Computed values

1. Pd (palladium) (Fm-3m, No. 225): PBEsol bulk elastic modulus 204 GPa; vs observed: bulk modulus 180.8 GPa (fcc)